First-principles data

crystal	space group	theory	remark	result
Ba3Te2Se	P-3m1	HSE06 + SOC	-	intrinsic Seebeck coefficient along the a axis at 900 K -439 uV/K; intrinsic c-axis thermopower at 900 K -720 uV/K
MgCd4Te5	R3m, no. 160	r2SCAN + SOC	-	intrinsic c-axis thermopower at 600 K -896 uV/K; intrinsic c-axis thermopower at 900 K -594 uV/K
WMoSe4	P-3m1, no. 164	r2SCAN + SOC	The undoped crystal's own electrons and holes change the coefficient by 10 μV/K or more up to 10¹⁸ per cm³ at 900 K, and the second set's often at heavier doping and lower temperature too. Those values hang on the gap, and on giving electrons and holes the same relaxation time. r2SCAN usually makes a gap too narrow. HSE06 gives these bands a gap of 1.31 eV	intrinsic c-axis thermopower at 600 K -580 uV/K; intrinsic c-axis thermopower at 900 K -208 uV/K
Sr3Rh8B6	Fmmm, no. 69	r2SCAN + SOC	The undoped crystal's own electrons and holes change the coefficient by 10 μV/K or more up to 10²¹ per cm³ at 300 K, up to 10²¹ at 600 K and up to 10²¹ at 900 K, and the second set's often at heavier doping and lower temperature too. Those values, of which some even have their sign reversed, hang on the overlap, and on giving electrons and holes the same relaxation time. r2SCAN can close a real gap	intrinsic Seebeck coefficient along the a axis at 300 K 0 uV/K; undoped b-axis Seebeck coefficient at 300 K 4 uV/K